At the HSE06 at r2SCAN's lattice level, N on As's site next to Se on As's site in zinc-blende GaAs (F-43m) (charge +1, Cs symmetry, local vibrational mode: the 2nd highest of 3) shows a harmonic frequency calculated in the 64-atom host supercell with one k-point of 460 1/cm. According to RPBE on r2SCAN geometries, vacancy-assisted Ag migration in NbN (P$\bar{6}$m2) (substitutional on the Nb site, paired with V_Nb) (remark: not checked against measurements; activation energies built on it missed their lab check) has an in-plane migration barrier, (001) plane of 2.56 eV, an upper bound on the 3D migration barrier of 3.50 eV and a maximum saddle-point energy of the dopant-moving jumps, with the lowest dopant–vacancy pair as zero of 1.36 eV. At the r2SCAN+rVV10 level, the band of the bend of OH bonded to Si (the higher in wavenumber of 2 such; one mode per cell) at the reacting site after the step O-SiMe3* + ZnEt2 → O-ZnEt* + SiMe3Et (earlier: SiMe3(NMe2) binds at O-H and loses NMe2 as HNMe2) on low-cristobalite SiO$_2$(101) (single-silanol coverage: 4.9 nm⁻²) (1.6 nm² supercell) (remark: such values missed their lab check in r2SCAN+rVV10; the product may have lower forms) shows a ν̃_harm of 987 1/cm and a harmonic wavenumber ν̃ of the deuterated analogue (D instead of H) of 768 1/cm. At the r2SCAN on HSE06 geometries level, C on Si's site next to vanadium (V, which isn't a vacancy) on Si's site in 4H-SiC (P63mc) (4H polytype, charge 0, spin 1/2, on the quasi-cubic site of Si and the quasi-cubic site of Si, about C1 symmetry, nucleus: C with 4 C at 1.62 to 1.67 Å, part of the defect, 3.07 Å from the atom with the most spin) (remark: in a test radical the isotropic part was over 25% off the all-electron value) shows an isotropic HFCC for ¹³C of 35.4 MHz and a dipolar part of the ¹³C hyperfine interaction, (A∥ − A$_{iso}$)/2 of 1.99 MHz. According to DFT-r2SCAN, C substituting for Si at the (011) twin boundary in C54 TiSi2 (one solute atom per 1.13 nm², with a the shortest axis and c the longest) (remark: not checked against measurements; the fracture surfaces are metastable) has a free-surface segregation energy from its most stable form, off the lattice sites beside an empty Si site, in bulk TiSi2 (negative if bound) (solute at its most stable site on either fracture surface) of -2.54 eV. According to HSE06 at r2SCAN's lattice, the ($\mathrm{C_{O}}$–$\mathrm{La_{Hf}}$) defect complex in HfO$_2$ (Pca2$_1$) (charge +1, at a 4-fold site of O, C1 symmetry, local vibrational mode: the only one) (remark: its lab check passed, but had no case like this) has a ν$_{harm}$ of 915 1/cm. According to DFT-r2SCAN, Re solute atom in the [001]-tilt Σ5 (310) symmetric grain boundary of bcc W (solute on the W site 1.2 Å away from the interface plane, boundary area of 0.79 nm² per solute atom) (remark: this method missed its lab check) has a segregation energy relative to a substitutional site in bulk W (negative = favorable segregation) of -0.40 eV. At the RPBE on r2SCAN geometries level, the point defect $\mathrm{Ga_{W}}$ in WC (P$\bar{6}$m2) (element-rich limits at μ$_i$ = μ$_i$(pure element) or where a vacancy formation energy reaches zero, other compounds neglected) (remark: not checked against measurements) shows a solution energy of Ga under W-rich conditions, relative to bulk Ga of 4.66 eV and a solution energy of Ga under C-rich conditions, relative to bulk Ga of 4.25 eV. At the harmonic transition-state theory on r2SCAN+rVV10//rev-vdW-DF2 level, the decomposition of surface-bound Ir(CH$_2$CHCH$_2$)$_3$ to surface-bound Ir(CH$_2$CHCH$_2$)$_2$(CH$_2$CCH$_2$) and H on Ir(111) with 3.7 coadsorbed NH per nm² (1.61 nm² surface supercell) (remark: the same calculation in rev-vdW-DF2 missed its lab check on clean surfaces' barriers; counts from the reactant's rearranged layer; the top may be too high, as its layer is in a higher form than the reactant's; the search may have missed a lower arrangement of the layer; the barrier may be too low, as DFT didn't follow the whole path; any barrier to entering the layer is left out; may be too fast, as any rise to the separated fragments isn't counted) shows a log10 of the unblocked reaction probability per gas-surface encounter at 300 °C (no blocking by the layer) of 0.0. At the optB88-vdW//rev-vdW-DF2 level, the N$_2$H$_4$* → NH$_2$NH* + H* step on the (0001) facet of Ru precovered with 1.3 COD per nm² (1.59 nm² cell, cod: 1,5-cyclooctadiene) (remark: the same calculation in rev-vdW-DF2 missed its lab check on clean surfaces' barriers; the clean surface's cell may differ in width) shows a transition-state destabilisation relative to the clean surface, both energies referenced to the gas (positive = less stable) of 0.40 eV. According to ωB97M-V/SMD//B3LYP-D4, the first transition state in the aqueous oxidation of the Si-Ge bond of SiH(OH)2-GeH3 (a cluster model of SiGe) by H2O2 with HCl (3 further explicit waters, etchant at 1 mol/L, its parts already together, multistep oxidation; at this point: Si-O forms and H transfer) has a Wiberg index of the scissile Si–Ge bond to the leaving group of 0.92, an IAO atomic charge at the Si centre of 1.23 e, a leaving Ge atom charge (IAO) of 0.17 e and a Wiberg bond order (WBO) of the forming silicon–oxygen bond of 0.26. According to harmonic transition-state theory on rev-vdW-DF2, ligand dissociation Rh(CF$_3$C(O)CC(CF$_3$)O)(CO)$_2$* → Rh(CO)$_2$* + CF$_3$C(O)CC(CF$_3$)O* on the (211) facet of Rh (remark: this method missed its lab check on barriers; the barrier may be too low, as DFT didn't follow the whole path) has a log10 k$_{fwd}$ (s⁻¹) at 200 °C of 5.1, a log10 k$_{fwd}$ (s⁻¹) at 300 °C of 6.5, a log10 k$_{fwd}$ (s⁻¹) at 400 °C of 7.5 and a log10 of the reverse rate constant in s⁻¹ at 300 °C, per site at unit coverages of 7.0. At the DFT-r2SCAN level, an O atom (bonded to 1 In and 3 Zn; 3.79 Å from the defect) at an O vacancy holding one H (charge -1; as H on metal; the missing O was bonded to 2 In and 2 Zn; nearest metals Zn at 2.1 Å, In at 2.2 Å, In at 2.3 Å, Zn at 2.8 Å and Zn at 3.0 Å) in non-crystalline In-Zn oxide of metal composition In:Zn = 1:3 (remark: such values missed their lab check; a learned potential made the glass; it may ionize in a larger cell; metals trap two of the electrons, and in HSE06 such forms are almost never as stable as charge +1; the sign means little, as η is near 1) shows a ¹⁷O NMR quadrupolar coupling parameter C_Q of -3.72 MHz and an electric field gradient asymmetry parameter of 0.92. At the LAK on r2SCAN geometries level, an O atom (bonded to 4 In; 3.81 Å from the defect) at interstitial H (charge -1; as a hydroxyl; nearest metals Ga at 2.3 Å, In at 2.5 Å, In at 2.5 Å, In at 2.8 Å and Ga at 3.1 Å) in amorphous In-Ga oxide (In:Ga = 1:2) (remark: such values missed their lab check; a learned potential made the glass; metals trap two of the electrons, and in HSE06 such forms are almost never as stable as charge +1; includes a lasting rearrangement of the glass) shows a ¹⁷O NMR quadrupolar coupling parameter C_Q of -2.66 MHz. At the DFT-HSE06 level, the point defect $\mathrm{Mg_{Al}}$ in α-Al$_2$O$_3$ (R$\bar{3}$c) (spin state with total moment 1 μB for defect charge 0 and 0 μB for defect charge -1) (remark: from an extrapolated curve; such barriers missed their lab check, and real ones can be far lower) shows a classical barrier for hole capture at charge state -1 (configuration-coordinate diagram) of 0.06 eV and a Marcus hole-capture barrier, q = -1 of 0.08 eV. According to DFT-PBEsol, an adsorbed zinc cluster of 2 atoms on single-layer MoSe$_2$ (most stable structure located, not reacted with the substrate) (remark: the same calculation in r2SCAN+rVV10 missed its lab check) has a cluster binding energy per atom vs. separated adatoms on the surface (positive = bound) of 0.13 eV, a ΔE for detaching one adatom to infinite separation on the surface of 0.27 eV, an energy per atom relative to the bulk metal of 1.28 eV and an E$_b$/n relative to isolated gas-phase atoms (positive = bound) of 0.31 eV. According to LAK with a full core hole on r2SCAN geometries, the O atom (of those within 4 Å) whose 1s level changes most at an O vacancy (charge 0) in low-density non-crystalline InGaZnO$_4$ (mass density 5.53 g/cm³) (remark: such values missed their lab check; a learned potential made the glass; some sites may ionize in a larger cell; some sites include a lasting rearrangement of the glass) has a ⟨ΔE$_{centroid}$⟩ (O K-edge XAS, same atom with defect minus without, mean over the 4 sites bonded to 1 In and 2 Ga) of 0.04 eV and an O K-edge XAS centroid shift versus the same atom in the defect-free cell, averaged over 7 sites with 1 In, 1 Ga and 1 Zn neighbours of 0.00 eV. According to r2SCAN ΔSCF on r2SCAN+rVV10 geometries, a C atom (in C12H29N3Ta; bonded to N and 3 C) of reacted Ta(NtBu)(NEt2)3 (split into C12H29N3Ta (on Si) and C4H10N (on Si)) on bare Si(100) in the p(2×2) buckled-dimer reconstruction (areal coverage of 0.42 per square nanometer) (remark: not checked against measurements; other products may be lower) has a core-level C 1s binding-energy shift (relative to C bonded to N and 3 C in gaseous Ta(NtBu)(NEt2)3) of 0.48 eV, an initial-state part of the C 1s shift (relative to C bonded to N and 3 C in gaseous Ta(NtBu)(NEt2)3) of 1.93 eV and a final-state (screening) part of the C 1s shift (relative to C bonded to N and 3 C in gaseous Ta(NtBu)(NEt2)3) of -1.45 eV. At the DFT-r2SCAN level, the ($\mathrm{Be_{Al}}$–$\mathrm{V_{As}}$) defect complex in AlAs (net charge +2 e) (remark: such values missed their lab check, which had only other elements; one k-point can split like atoms by about 0.3 eV) shows an initial-state Al 2p core-level binding-energy shift relative to the perfect crystal, averaged over 3 atoms 3.8 Å from the defect center of 1.20 eV, an initial-state Al 2p core-level binding-energy shift relative to the perfect crystal, averaged over 6 atoms 4.1 Å from the defect center of 0.50 eV and an initial-state Al 2p core-level binding-energy shift relative to the perfect crystal, averaged over 3 atoms 4.8 Å from the defect center of 0.35 eV. At the HSE06 + one-dimensional multiphonon theory level, the ($\mathrm{C_{Si}}$–$\mathrm{C_{Si}}$) defect complex in beta-Si$_3$N$_4$ (P6$_3$/m) (N↑ − N↓ equivalent to 1 μB at q = -1 and 0 μB at q = -2, higher-lying local minimum at q = -2) (remark: one charge is never the lowest (negative U); depends on where the coupling is taken; such values missed their lab check badly, and real capture can be far faster) shows a direct non-radiative multiphonon capture cross-section for electrons at 300 K, defect initially in charge state -1 of 8.3e-18 cm², a direct non-radiative multiphonon capture cross-section for electrons at 150 K, defect initially in charge state -1 of 1.1e-18 cm², a direct non-radiative multiphonon capture cross-section for electrons at 450 K, defect initially in charge state -1 of 2.4e-17 cm², a nonradiative electron capture coefficient at 300 K, direct multiphonon emission, for a center initially in charge state -1 of 1.1e-10 cm³/s and a thermal activation energy of σ$_n$ near 300 K, electron capture at q = -1 of 0.07 eV. At the HSE06 on r2SCAN geometries level, an O atom (bonded to 2 In and 2 Ga; 3.70 Å from the defect) at interstitial H (charge -1; as H on metal; nearest metals Ga at 1.6 Å, Zn at 1.8 Å, Ga at 2.8 Å, Ga at 2.9 Å and Ga at 3.0 Å) in amorphous multicomponent oxide with In, Ga and Zn cations in a mole ratio of 1:4:1 (remark: such values missed their lab check; a learned potential made the glass; usually not the lowest form at this charge) shows a ¹⁷O NMR quadrupolar coupling parameter C_Q of -1.80 MHz. According to rev-vdW-DF2, the reaction Cu(acac)2* → Cu(CH3C(O)CHC(CH2)O)(acac)* + H* on Al-terminated θ-CuAl2(001) precovered with 16.4 H per nm² (1.83 nm² cell, acac: acetylacetonate) (remark: this method missed its lab check on clean surfaces' barriers; the barrier may be too high, as the path starts above the reactants' lowest state; the surface itself rearranges; the layer rearranges into a higher form than its reference, and a lower one may exist; may include a further rebuilding of the surface) has a TS energy vs. gas-phase reactant of -2.37 eV.